Calculated properties

Compound, Symmetry, Functional, Volume [Å³ per atom]
CaMg14VO16, P4/mmm, r²SCAN+U, 10